DFT results

- Ga5P4Sb in #44, biaxially strained by -0.5% in the (100) plane: DFT (PBEsol) V/N 21 A^3/atom
- Ga4GeAs2Se in I-42m: DFT (r2SCAN) hole effective mass (harmonic mean over directions) 0.125 m₀
- HfZr4WN6 in #156: DFT (PBEsol) lowest optical phonon frequency at Γ (imaginary shown as negative) 57.10 1/cm
- TiVPd2Si4 in #123: PET-OMat-S (machine-learned potential) stiffness matrix element C44 36.54 GPa, Poisson's ratio (Voigt–Reuss–Hill average) 0.407, polycrystalline P-wave velocity 5.504 km/s, shear sound speed (polycrystalline) 2.177 km/s, Debye temperature derived from elastic moduli 305.7 K
- La2Ag2Al in #71: hybrid DFT (HSE06) V/N 26 A^3/atom
- ZrAgCu in I4mm: hybrid DFT (HSE06) V/N 17 A^3/atom
- In2Al2AsSb3 in Pmm2: PET-OMat-S (machine-learned potential) (remark: without LO-TO splitting) highest-frequency Γ mode without LO–TO splitting 314 1/cm
- Ba2LuPdO6 in Fm-3m: MACE-MPA-0 (machine-learned potential) arithmetic mean of the Voigt and Reuss shear moduli 64.03 GPa, Hill Young's modulus E_H 163.1 GPa, stiffness matrix element C11 238.4 GPa, stiffness matrix element C12 60.99 GPa, stiffness matrix element C44 51.37 GPa, Poisson's ratio (Voigt–Reuss–Hill average) 0.274
- Bi3InS6 in #160, biaxially strained by +3% in the (0001) plane: rVV10 lowest optical phonon frequency at Γ (imaginary shown as negative) 19.58 1/cm
- NbSn2S6 in #148: PBEsol+DMFT calculated band-gap energy 0.0 eV
- AgGaSi5 in #123: rev-vdW-DF2 electronic DOS in a window of about ±0.2 eV centered on the Fermi energy 0.370 states/eV per atom
- Cs2PdH4 in #136, +3.6% strain applied along the [001] axis: PET-OMAD-S (machine-learned potential) V/N 24 A^3/atom
- ZrTa2TiB4 in #25: DFT (r2SCAN) calculated band-gap energy 0.0 eV
- Pt4AlGa3Ge4 in P-43m, +1% uniaxial strain along [001]: CHGNet 0.3.0 (machine-learned potential) lowest optical phonon frequency at Γ (imaginary shown as negative) -63.42 1/cm
- AgCd2GaSeS3 in #8: DFT (r2SCAN) mass per unit volume 4.947 g/cc, mean nearest-neighbour (NN) spacing 2.400 Å, lattice constant a 8.346 Å, unit cell dimension b 8.317 Å, lattice constant c 6.937 Å, lattice angle β of the conventional cell 126.4 °
- Li4Br2IClF4 in Amm2: DFT (PBEsol) (remark: doubtful) hole effective mass (harmonic mean over directions) 1.012 m₀
- Al2S2Se in C2/m: rVV10 ΔH_f -1.1 eV/atom
- Ga6AlP5As2 in #160, cell parameters taken from In6AlP5As2: DFT (PBEsol) calculated band-gap energy 0.0 eV
- HfZrSe2Te2 in P-3m1: r2SCAN+D3(BJ) lowest optical phonon frequency at Γ (imaginary shown as negative) 22.85 1/cm
- Y3Ru2Ga in P4/mmm: PET-OMat-S (machine-learned potential) lowest optical phonon frequency at Γ (imaginary shown as negative) 64.90 1/cm
- La3LuCo4Si4 in I4mm: PET-OMat-S (machine-learned potential) arithmetic mean of the Voigt and Reuss shear moduli 49.04 GPa, Hill Young's modulus E_H 114.0 GPa, maximum zone-centre phonon frequency ω_max of the modelled cell 380.2 1/cm, Poisson's ratio (Voigt–Reuss–Hill average) 0.162, polycrystalline P-wave velocity 4.351 km/s, shear sound speed (polycrystalline) 2.763 km/s
- NbOCl2Br in #12, at a pressure of 8 GPa: DD-r2SCANH calculated band-gap energy 3.3 eV
- Ba3SrPd4Ag2 in C2: DFT (r2SCAN) V/N 26 A^3/atom
- LiAlSnS4 in #82: HISS calculated band-gap energy 4.4 eV